Simulation summary

HSE06 gives Mg4ZnS4Te (space group Imm2) a calculated band gap of 2.26 eV.